Calculated properties

DFT-PBEsol gives Zr4Mo4Si3Ge [Pm] a K_0 of 189 GPa.

DFT-r2SCAN gives MgZr2Pt [P4mm] a unit-cell parameter a of 3.336 angstrom, a unit cell dimension c of 7.248 angstrom, a mass per unit volume of 8.275 g/cm³, a mean nearest-neighbor separation of 2.890 angstrom and a minimum nearest-neighbour distance of 2.811 angstrom.